## zircon-type ScAsO4 [I41/amd]
DFT (PBE) results
E_f: -2.22 eV/atom

## InGa₂Al₂P₅ [R3m, rhombohedral]
PET-OMat-S+D3(BJ) (machine-learned potential) results
E_f: -0.41 eV/atom

## ordered InTe₀.₅Se₀.₅, sheet
DFT (PBE) results
remark: doubtful: it includes the strain energy of another functional's geometry
E_f: -0.42 eV/atom

## Ba₂N (dibarium nitride) [R3̄m, rhombohedral]
PW91 results
remark: doubtful: it includes the strain energy of another functional's geometry
E_f: -0.50 eV/atom

## AlCu [P6̄m2, hexagonal]
DFT (PBEsol) results
E_f: -0.13 eV/atom
experiment: AlCu (C2/m): formation enthalpy -9.5 kcal/mol (298 K)

## AgCrSe2 [R3m]
PET-OMat-S (machine-learned potential) results
E_f: -0.36 eV/atom

## MoReSe₄ [Cm, monoclinic]
PET-OMAD-S (machine-learned potential) results
remark: doubtful: it includes the strain energy of another functional's geometry
E_f: -0.43 eV/atom

## Hf₃ZrV₂Re₆ [P3m1, trigonal]
DFT (PBE) results
E_f: -0.41 eV/atom

## MgCdZn2O4 [Cm]
DFT (PBEsol) results
E_f: -1.65 eV/atom

## Ge₂CSi₇ [Cm, monoclinic]
PET-OMAD-S (machine-learned potential) results
E_f: 0.11 eV/atom

## YScInN₃ [C2/m, monoclinic]
PET-OMat-S+D3(BJ) (machine-learned potential) results
E_f: -1.26 eV/atom

## Sn₃S₂Se₄ [P3m1, trigonal]
SevenNet-l3i5+D3(BJ) (machine-learned potential) results
E_f: -0.42 eV/atom

## Mo₄SSeTe₆ [Pm, monoclinic], sheet, 1L
PBE+D3(BJ) results
E_f: -0.28 eV/atom

## InGaAl2 [Pm]
DFT (PBEsol) results
E_f: 0.10 eV/atom

## TiVO4 [Cm]
DFT (r2SCAN) results
E_f: -3.00 eV/atom

## Ga₂BP₃ [Pm, monoclinic]
DFT (PBE) results
E_f: -0.23 eV/atom

## Co4SiGe3 [R3]
DFT (PBE) results
E_f: -0.28 eV/atom

## Na2CeYSe4 [C2/m]
DFT (r2SCAN) results
remark: doubtful: it includes the strain energy of another functional's geometry
E_f: -1.95 eV/atom

## GeBiSbTe₄ [P2/m, monoclinic]
DFT-LDA results
remark: doubtful: it includes the strain energy of another functional's geometry
E_f: -0.14 eV/atom

## Pb2LaNbO6 [Pmm2]
DFT (PBEsol) results
E_f: -2.21 eV/atom

## V₂HfTa₂C₅ [Imm2, orthorhombic]
DFT (PBE) results
E_f: -0.60 eV/atom

## CuZnSe₂ [R3m, rhombohedral]
DFT-LDA results
remark: doubtful: it includes the strain energy of another functional's geometry
E_f: -0.35 eV/atom

## MoSTe [P3̄m1, trigonal]
DFT-LDA results
E_f: -0.65 eV/atom

## ordered GaSe₀.₅S₀.₅ [C2/m, monoclinic], sheet, 1L
PET-MAD-S 1.6+D3(BJ) (machine-learned potential) results
E_f: -0.71 eV/atom